Calculated properties

Cu2CoSnSe4 (space group I-42m), at 300 K
functional: DFT (r2SCAN)
phonon frequency below which 50% of the heat is carried: 32 cm⁻¹
phonon frequency below which 90% of the heat is carried: 75 cm⁻¹